## triclinic Ba₂Sc₂(B₂O₅)(BO₃)₂ (P1̄)
r2SCAN with spin-orbit coupling, ΔSCF scaled to measurement results
E_abs(Pb²⁺, A band): 4.92 eV